First-principles data

Formula; Symmetry; Theory; dip position in the reflection spectrum [nm]; Reflectance at the dip [%]
Sc4RhPd2Zn; R-3m; r²SCAN; 430; 28
Ca₂SnSbO₆; P2₁/m; r²SCAN; 470; 6
Sr₃CaAu₄; Im-3m; r²SCAN; 480; 20
PtZnSn; Pnma; r²SCAN; 420; 39
BaGaSbF; P4/nmm; r²SCAN+rVV10; 440; 30
Sc₄PtCu₃; P4/mmm; r²SCAN; 440; 26
NbNi₄Al; C2/m; r²SCAN; 670; 46
Mo4BeB3; Pmm2; r²SCAN; 400; 44